Computed values

Task: estimate the r2SCAN+rVV10 result for P6$_3$/mmc V$_2$AlC(0001)/Im$\bar{3}$m Mo(111).
Answer: work of separation 4.52 J/m², shortest distance across 2.33 Å and contact potential 0.876 eV

Q: What does r2SCAN+rVV10 with HSE06 band edges give for Im-3m Nb(110) on Cmcm BaZnOS(110), fit 3 (remark: this method failed a lab check: a barrier's change between two metals on one substrate)?
A: The electron barrier is 1.19 eV and the hole barrier is 2.19 eV.

Task: estimate the r2SCAN+rVV10 result for I4$_1$md NbAs(101)/Imma Zn$_2$SnO$_4$(010) [spinel (110)].
Answer: shortest distance across 1.81 Å and interface dipole 0.0561 eV

Q: What does r2SCAN+rVV10 give for P-3m1 Pd3P2S8(0001) on Pnma SrZnO2(100), fit 2?
A: The work of separation is 0.242 J/m², the shortest distance across is 2.72 Å and the interface dipole is 0.697 eV.

Q: What does r2SCAN+rVV10 give for MgNi$_4$Ga$_3$ (R$\bar{3}$m)?
A: The work of adhesion to sapphire(0001) by r2SCAN+rVV10 is 1.49 J/m², the energy of the interface with sapphire(0001) by r2SCAN+rVV10 is 2.20 J/m² and the wetting ratio with sapphire(0001) by r2SCAN+rVV10 is 0.48.

Q: What does r2SCAN+rVV10 give for Pnma HfSi(001)/P$\bar{3}$m1 BaMg$_2$P$_2$(0001)?
A: The shortest distance across is 2.54 Å and the interface dipole is 0.792 eV.

Task: estimate the r2SCAN+rVV10 with HSE06 band edges result for P63/mmc MnTe(10-10) on Fd-3m Si(111), fit 3.
Answer: valence offset (film less substrate) 0.0744 eV and conduction offset (film less substrate) 0.0238 eV

Task: estimate the r2SCAN+rVV10 result for P6/mmm BaAg$_5$(10$\bar{1}$0)/Im$\bar{3}$m W(100).
Answer: work of separation 2.98 J/m², shortest distance across 2.67 Å and contact potential -0.316 eV